{"compound": "HfS2:Nb (space group P-3m1) with Nb substituting 2.08% of Hf, [Nb_Hf] = 3.1×10²⁰ cm⁻³", "system": "bulk layered crystal, periodic array of neutral dopants, at the undoped r2SCAN+rVV10 lattice, site symmetry 2/m, no spin-orbit coupling", "method": "LAK on r2SCAN+rVV10 geometries", "remark": "not checked against measurements; another form is close in energy, and other methods may prefer it", "calculated mean energy of the second-lowest majority-spin impurity band in the gap (above the valence band edge) [eV]": 1.42, "calculated bottom of the second-lowest majority-spin impurity band in the gap (above the valence band edge) [eV]": 1.29, "calculated top of the second-lowest majority-spin impurity band in the gap (above the valence band edge) [eV]": 1.52, "filling of the second-lowest majority-spin impurity band in the gap [%]": 0.0, "share on Nb of the second-lowest majority-spin impurity band in the gap [%]": 57, "share on Nb's neighbors of the second-lowest majority-spin impurity band in the gap [%]": 14}
{"compound": "4H-SiC (P63mc) with V on 2.78% of the C sites (1.3×10²¹ cm⁻³)", "system": "periodic array of neutral dopants, site beside 4 Si (hexagonal), at the undoped r2SCAN lattice, site symmetry m, no spin-orbit coupling", "method": "HSE06 on r2SCAN geometries", "remark": "not checked against measurements; another form is close in energy, and other methods may prefer it", "calculated mean energy of the second-lowest majority-spin impurity band in the gap (above the valence band edge) [eV]": 0.76, "calculated bottom of the second-lowest majority-spin impurity band in the gap (above the valence band edge) [eV]": 0.53, "calculated top of the second-lowest majority-spin impurity band in the gap (above the valence band edge) [eV]": 1.01, "filling of the second-lowest majority-spin impurity band in the gap [%]": 100, "share on V of the second-lowest majority-spin impurity band in the gap [%]": 49, "share on V's neighbors of the second-lowest majority-spin impurity band in the gap [%]": 19}
{"compound": "MgZnO2 (Pmc21) with 12.5% of the Zn sites occupied by Sb (2.6×10²¹ cm⁻³)", "system": "ordered alloy host, neutral periodic dopants, undoped r2SCAN lattice kept, Wyckoff site symmetry m, no SOC", "method": "LAK on r2SCAN geometries", "remark": "not checked against measurements; the host is distorted throughout the cell; another form is close in energy, and other methods may prefer it", "calculated mean energy of the second-lowest majority-spin impurity band in the gap (above the valence band edge) [eV]": 3.01, "calculated bottom of the second-lowest majority-spin impurity band in the gap (above the valence band edge) [eV]": 2.76, "calculated top of the second-lowest majority-spin impurity band in the gap (above the valence band edge) [eV]": 3.16, "filling of the second-lowest majority-spin impurity band in the gap [%]": 100, "share on Sb of the second-lowest majority-spin impurity band in the gap [%]": 50, "share on Sb's neighbors of the second-lowest majority-spin impurity band in the gap [%]": 31}
{"compound": "heavily vanadium-doped β-Ga2O3 (C2/m) with dopants occupying 4.17% of the gallium sites (1.6×10²¹ atoms/cm³)", "system": "ordered neutral dopants, site CN = 6 (O neighbors), undoped-host lattice (r2SCAN), site sym. m, w/o SOC", "method": "TASK on r2SCAN geometries", "remark": "not checked against measurements", "calculated mean energy of the second-lowest majority-spin impurity band in the gap (above the valence band edge) [eV]": 2.67, "calculated bottom of the second-lowest majority-spin impurity band in the gap (above the valence band edge) [eV]": 2.65, "calculated top of the second-lowest majority-spin impurity band in the gap (above the valence band edge) [eV]": 2.69, "filling of the second-lowest majority-spin impurity band in the gap [%]": 100, "share on V of the second-lowest majority-spin impurity band in the gap [%]": 86, "share on V's neighbors of the second-lowest majority-spin impurity band in the gap [%]": 9}